First-principles data

A neutral Au vacancy (site 1 of 2) in AuAsS4 in P-1 (36-atom cell) was studied in TASK, where its total magnetic moment per cell equals 0.997 μ_B and its largest local spin magnetic moment μ_spin equals 0.255 μ_B. Within DFT-PBEsol, the S_O defect (5-fold site) in Fe1 La1 O3 in Pnma (1 in 24) (remark: doubtful) is found to have a total magnetic moment per cell of 24.12 μ_B. The Fe_V defect in zircon-type LuVO₄ (1 in 6) was studied in r²SCAN+rVV10, where its total magnetic moment per cell equals 3 μ_B and its largest local spin magnetic moment μ_spin equals 2.188 μ_B. Within r²SCAN+D3(BJ), the B_S⁰ defect (site 1 of 3) in Ag2 B1 S4 Sb1 in Pmn2₁ (32-atom cell) is found to have a total magnetic moment per cell of 1 μ_B and a largest local spin magnetic moment μ_spin of 0.151 μ_B.